First-principles data

Within PBEsol+D3(BJ)-ATM, the (110) Au8 Sn1 surface in #139 (12.5 Å thick film) is found to have a density of states within about 0.2 eV of the Fermi level of 0.331 states/eV per atom.
Within DFT-HSE06, the (100) Ir1 Si1 Zr1 surface in #62 (13.0 Å thick film) (remark: doubtful: it includes the strain energy of another functional's geometry) is found to have a surface energy of 2.70 J/m2.